Calculated properties

amorphous In-Ga-Zn oxide (In:Ga:Zn = 2:3:1), O atom (neighbours In at 2.08 Å (which has 4 O), In at 2.10 Å (6 O), In at 2.15 Å (5 O); 2.6 Å from the defect) at an O vacancy holding two H (charge 0; as two H on metals; the missing O was bonded to 2 In and 2 Ga; nearest metals Ga at 2.2 Å, In at 2.3 Å, In at 2.4 Å, Ga at 2.5 Å and In at 3.4 Å) | HSE06 on r2SCAN geometries (remark: such values missed their lab check; a learned potential made the glass) | ¹⁷O quadrupolar coupling constant C_Q 5.16 MHz | electric-field-gradient (EFG) asymmetry η 0.19
bare GaN(10-10), reaction NH3(g) → NH2* + H* (dissociative adsorption; NH2 goes to the Sc atom and H to the N atom) at two bonded surface atoms (bare Sc and bare N), periodic surface cell, 1.32 nm² | transition-state theory on HSE06-D3(BJ)//r2SCAN+rVV10 (remark: r2SCAN+rVV10 missed its lab check on barriers) | log10 of the surface reaction rate constant in s⁻¹, starting from the adsorbed state, at 700 °C 10.0 | log10 of the surface reaction rate constant in s⁻¹, starting from the adsorbed state, at 900 °C 10.5 | log10 of the surface reaction rate constant in s⁻¹, starting from the adsorbed state, at 1100 °C 10.9
(100) surface of Si<sub>0.5</sub>Ge<sub>0.5</sub> in the 2×1 reconstruction with one H at each end of every dimer, etch step (*Si)Si(OH)3 + H2O(g) → *SiH + Si(OH)4(g) (H2O breaking the last Si-Si back bond; once the site has reacted with 2 H2O), before its 2.35 Å bond breaks, the reacting Si has bonded neighbors O at 1.63, 1.64, 1.64 Å and Si at 2.35 Å, simulation cell area 1.22 nm² | rev-vdW-DF2//r2SCAN+rVV10 (remark: r2SCAN+rVV10 missed its lab check on barriers; one random arrangement of the alloy) | activation energy E<sub>a</sub> with respect to the adsorbed reactant state 1.29 eV | transition state energy E<sub>TS</sub> referenced to the free reactants 0.87 eV
zinc blende aluminum arsenide, oxygen–vacancy complex (O<sub>As</sub>–V<sub>Al</sub>), charge -2, atom: O with 3 Al at 1.91 Å, part of the defect | HSE06 ΔSCF on r2SCAN geometries (remark: such values missed their lab check; one k-point can split like atoms by about 0.3 eV) | O 1s XPS chemical shift vs. O on the As site (q = +1) -0.82 eV
initially bare rutile GeO2(110), after replacing 5.6 O per nm² by S, reaction O(surface) + 1/2 S2(g) → S(surface) + 1/2 O2(g), 1.07 nm^2 surface supercell | HSE06//r2SCAN+rVV10 (remark: not checked against measurements; a rebuilt layer, which a real surface needn't reach; sensitive to the slab's thickness) | mean differential reaction energy over the range from zero to this coverage 1.68 eV
dissociation of adsorbed RuO<sub>4</sub> into adsorbed RuO<sub>3</sub> and O on H-precovered Ru(10-15) (14.8 H atoms per nm²), cell cross-section 1.35 nm^2 | optB88-vdW//rev-vdW-DF2 (remark: the same calculation in rev-vdW-DF2 missed its lab check on clean surfaces' barriers; the layer has a lower arrangement that the search missed; further bonds break past the saddle) | energy of the activated complex relative to the reactant in the gas phase -4.07 eV | transition-state destabilization relative to the clean surface, both energies referenced to the gas (positive = less stable) 2.38 eV
a-InGaZnO<sub>4</sub> (cooling rate 3 K/ps), O atom (of a hydroxyl; neighbours Zn at 1.90 Å (which has 4 O), Zn at 1.95 Å (4 O), Zn at 2.03 Å (5 O); H at 1.032 Å; 1.03 Å from the defect) at interstitial H (charge +1; as a hydroxyl; nearest metals Zn at 2.3 Å, Zn at 2.4 Å, Zn at 2.5 Å, Ga at 2.6 Å and In at 2.9 Å) | r2SCAN with half a core hole (remark: such values missed their lab check; a learned potential made the glass; includes a lasting rearrangement of the glass) | O K-edge XAS onset shift vs. the same atom in the defect-free structure 1.43 eV | O K-edge XAS spectral centroid relative to that of the same atom in the absence of the defect 1.67 eV
amorphous In-Ga oxide (In:Ga = 1:5), O atom (bonded to 2 In and 1 Ga; 3.32 Å from the defect) at interstitial H (charge -1; as a hydroxyl; nearest metals Ga at 2.5 Å, Ga at 2.5 Å, Ga at 2.6 Å, Ga at 2.6 Å and Ga at 2.9 Å) | LAK on r2SCAN geometries (remark: such values missed their lab check; a learned potential made the glass; metals trap two of the electrons, and in HSE06 such forms are almost never as stable as charge +1; includes a lasting rearrangement of the glass) | ¹⁷O quadrupolar coupling constant C_Q 3.61 MHz